First-principles data

Q: What does HSE06 give for vanadium on the chromium site (site 2 of 4) in Ta3WCr8 (space group #156) (1 out of 24)?
A: The DOS within ~0.4 eV of E_F is 0.638 states/eV per atom.

Task: estimate the PBEsol result for a neutral aluminum monovacancy (V(Al)) in SrTiPt2Al (space group #119) (periodic cell with 25 atoms).
Answer: DOS within ~0.4 eV of E_F 0.885 states/eV per atom

Task: estimate the r²SCAN-L result for titanium on the vanadium site (Ti(V)) (site 1 of 2) in HfV2MoO6 (space group #146) (1 out of 8) (remark: doubtful).
Answer: net spin magnetization integrated over the cell 7 μB and largest on-site spin moment 2.179 μB

Q: What does LDA give for indium on the tin site (In(Sn)) in ZrSnS4 (space group #31) (1 out of 4)?
A: The calculated gap between the highest occupied and lowest unoccupied levels is 0.000 eV.

Task: estimate the r²SCAN result for a neutral H interstitial in InSb2O4Br (space group P4/mmm) (32-atom cell).
Answer: maximum host-atom displacement 0.635 Å

Task: estimate the BEEF-vdW result for a neutral carbon self-interstitial (C(i)) in TiSi2C3 (space group #8) (48-atom simulation cell, with respect to the elemental phases) (remark: doubtful: it includes the strain energy of another functional's geometry).
Answer: E_form 1.90 eV

Task: estimate the r²SCAN result for the (100) surface of NbNiGe (space group Pnma) (6.2 Å film).
Answer: DOS within ~0.2 eV of E_F 1.077 states/eV per atom

Q: What does HISS give for the (0001) surface of Pd2TeSe6 (space group P-31m) (4.8 Å film)?
A: The conduction band minimum below the vacuum level is 4.92 eV.

Q: What does PBEsol give for V5InB2 (space group #71)?
A: The DOS within ~0.4 eV of E_F is 0.645 states/eV per atom, the VRH shear modulus G is 67.62 GPa, the isotropic Young's modulus in the Voigt–Reuss–Hill (VRH) scheme is 180.3 GPa, the frequency of the highest optical mode at Γ in the computed cell is 679.8 cm⁻¹, the Poisson's ratio (Hill) is 0.333 and the polycrystalline longitudinal sound velocity is 6.469 km s⁻¹.

Q: What does r²SCAN give for arsenic on the nitrogen site (As(N)) (site 6 of 7) in Hf2Ti2Cr3N7 (space group #160) (4.76% As-doped) (remark: doubtful)?
A: The DOS within ~0.4 eV of E_F is 0.314 states/eV per atom, the spin polarisation near the Fermi level is -19.25 %, the net spin magnetization integrated over the cell is 19.21 μB and the largest on-site spin moment is 2.532 μB.

Task: estimate the PBEsol result for BeCu2I4 (space group #121).
Answer: mean atomic volume 28.2 A^3/atom

Q: What does r²SCAN give for aluminum on the germanium site (Al(Ge)) (6-fold site) in TiV3C2Ge2 (space group #156) (1 out of 8)?
A: The cell length a is 2.996 Å, the unit cell dimension c is 12.45 Å, the mean distance between the dopant and its 6 nearest neighbours is 2.655 Å and the volume change per atom is -0.008 %.

Q: What does PBEsol give for TiRhPdGa (space group #119) (remark: doubtful: the average over energy may be far from the value at the Fermi level itself, and can even change the other way)?
A: The DOS within ~0.4 eV of E_F is 0.571 states/eV per atom.

Q: What does PBEsol give for a neutral Ga vacancy (9-fold site) in SrPt6Ga4 (space group P-6m2) (33-atom cell, from the pure elements) (remark: doubtful)?
A: The E_form is 1.84 eV.

Q: What does r²SCAN give for a neutral francium monovacancy (V(Fr)) in Fr2LiInCl6 (space group #225) (periodic cell with 30 atoms) (remark: doubtful: the moment doesn't fit the electron count, so bands are partly filled on this k-mesh)?
A: The net spin magnetization integrated over the cell is 0.777 μB and the largest on-site spin moment is 0.101 μB.

Q: What does OFR2 give for the (010) Mg2CuNiGe2 surface (space group #72) (18.5-Å-thick slab)?
A: The vacuum work function is 3.73 eV.

Q: What does PET-OMat-S (machine-learned potential) give for a neutral Nb interstitial in Ta2Nb3C4 (space group C2/m) (27-atom cell, from the pure elements)?
A: The E_form is 6.72 eV.

Task: estimate the r²SCAN0 result for sulfur on the iodine site (S(I)) (2-fold site) in KYIn2I6 (space group #146) (1 out of 18) (remark: doubtful).
Answer: calculated largest gap near E_F 1.944 eV

Q: What does PBEsol give for rhodium on the nickel site (Rh(Ni)) (site 1 of 2) in Mg2Ni3O8 (space group #12) (1 out of 6)?
A: The net spin magnetization integrated over the cell is 0.991 μB and the largest on-site spin moment is 0.477 μB.

Q: What does r²SCAN give for the (100) Tl2ZnSiTe4 surface (space group #121) (16.7-Å-thick slab)?
A: The ionization potential (IP) is 5.61 eV.

Q: What does PBEsol give for the (100) surface of MgHgTe2 (space group Pmn21) (9.2 Å film)?
A: The ionization potential (IP) is 5.38 eV.

Q: What does HSE06 give for a neutral copper-on-palladium antisite (Cu(Pd)) in Pd4Cu5 (space group #71) (periodic cell with 27 atoms)?
A: The DOS within ~0.4 eV of E_F is 0.254 states/eV per atom.

Q: What does r²SCAN give for bismuth on the tin site (Bi(Sn)) in Nb4SnC2P (space group #187) (1 out of 4)?
A: The cell length a is 3.291 Å, the unit cell dimension c is 12.72 Å, the mean distance between the dopant and its 12 nearest neighbours is 3.162 Å and the volume change per atom is 0.784 %.

Task: estimate the r²SCAN+SOC result for ScNiZn4 (space group Pmma).
Answer: DOS within ~0.4 eV of E_F 0.459 states/eV per atom

Task: estimate the PBEsol result for lanthanum on the calcium site (La(Ca)) in CaAl4 (space group #139) (1 out of 9).
Answer: substitution energy -0.80 eV

Task: estimate the HSE12s result for the (110) Ba4SrZn5 surface (space group #123) (8.4-Å-thick slab).
Answer: vacuum work function 2.54 eV

Task: estimate the r²SCAN result for the (110) Ba2SrMg surface (space group #99) (12.0-Å-thick slab).
Answer: avg. NN distance r_NN 3.758 Å, extent of the slab's atomic coordinates along the surface normal 9.436 Å and minimum distance between any two atoms 3.487 Å

Task: estimate the r²SCAN result for a neutral ruthenium monovacancy (V(Ru)) (14-fold site) in Ru3GeSi2 (space group #123) (24-atom simulation cell, with respect to the elemental phases).
Answer: E_form 1.98 eV

Task: estimate the HISS+SOC result for the (010) HfTi2SiO8 surface (space group #35) (9.7-Å-thick slab).
Answer: conduction band minimum below the vacuum level 5.15 eV

Task: estimate the HSE06 result for copper on the iridium site (Cu(Ir)) (next to 6 Ir and 6 Ta) in Ta4Ir5 (space group #139) (1 out of 15).
Answer: DOS within ~0.4 eV of E_F 0.470 states/eV per atom

Task: estimate the vdW-DF-cx result for sulfur on the selenium site (S(Se)) (site 1 of 4) in KSb2Se4 (space group #2) (1 out of 16) (remark: doubtful: it includes the strain energy of another functional's geometry).
Answer: substitution energy -0.21 eV

Q: What does HISS give for the (11-20) PtNi3Al6 surface (space group #156) (8.1-Å-thick slab)?
A: The DOS within ~0.2 eV of E_F is 0.292 states/eV per atom.